Simulation summary

| Formula | Case | Theory | Remark | Result |
|---|---|---|---|---|
| F on N's site with added H near the interface of Al2O3 on GaN(0001) | interface 1 (Al$_{2}$O$_{3}$ on Ga-polar GaN(0001)), 0.4 Å into the GaN | HISS | one site in one model; one charge is only metastable; includes a wider rearrangement of the stack; the same calculation in HSE06 missed its lab check | (+1/0) charge transition level above the VBM of GaN 4.11 eV |
| interstitial O atom near the interface of Al$_{2}$SiO$_{5}$ with GaN(0001) | 0.0 Å into the amorphous Al2SiO5 from interface 2, the N face, (000-1), of GaN against Al2SiO5, bonded to 1 Al + 3 Ga at charge +2, bonded to 1 Ga + 2 Si at charge -2 | r²SCAN | one site in one model; a metastable level in HSE06; includes a wider rearrangement of the stack; the defect moves or rebonds away from this site; its depth differs with its charge; the same calculation in HSE06 missed its lab check | (+2/+1) charge transition level above the VBM of GaN 2.15 eV |
| V_N–2H complex near the interface of Si$_{3}$N$_{4}$ on the polar GaN faces | interface 1 (Si$_{3}$N$_{4}$ on Ga-polar GaN(0001)), 1.4 Å into the GaN | HISS | one site in one model; the passivant doesn't stay bonded at the defect; its depth differs with its charge; the same calculation in HSE06 missed its lab check | (+3/+1) charge transition level above the VBM of GaN 2.35 eV |
| gallium vacancy near the interface of SiO$_{2}$ with the two polar faces of GaN | depth 0.6 Å in GaN, interface 1 = Ga-polar (0001) GaN meeting SiO$_{2}$, 3 N + 1 O nearest neighbours | TASK | one site in one model; one charge is only metastable; includes a wider rearrangement of the stack; the carrier is trapped on other atoms nearby; the same calculation in HSE06 missed its lab check | (+2/+1) charge transition level above the VBM of GaN -0.11 eV |
| interstitial H atom near the interface of HfO$_{2}$ with GaN(0001) | 3.9 Å inside the amorphous HfO$_{2}$ from interface 1, where it meets the Ga face (0001) of GaN, charge +1 geometry bonded to 1 O, charge -1 geometry bonded to 3 Hf | TASK | one site in one model; one charge is only metastable; includes a wider rearrangement of the stack; its depth differs with its charge; the same calculation in HSE06 missed its lab check | (+1/-1) charge transition level above the VBM of GaN 3.27 eV |
| Al vacancy near the interface of pseudomorphic Al$_{0.5}$Ga$_{0.5}$N on GaN(0001) | 3.5 Å deep in Al$_{0.5}$Ga$_{0.5}$N, from interface 2 (N-polar (000-1) GaN against Al$_{0.5}$Ga$_{0.5}$N), 4-fold N coordinated | TASK | one site in one model; one charge is only metastable; the defect moves or rebonds away from this site; a broken-symmetry spin state; the same calculation in HSE06 missed its lab check | (+2/+1) charge transition level above the VBM of GaN -0.37 eV |
| Mg_Ga near the pseudomorphic Al$_{0.25}$Ga$_{0.75}$N/GaN(0001) heterointerface | 4.0 Å into the Al0.25Ga0.75N from interface 1, the Ga face, (0001), of GaN against Al0.25Ga0.75N | HSE06 | one site in one model; this method missed its lab check | (0/-1) charge transition level above the VBM of GaN 0.13 eV |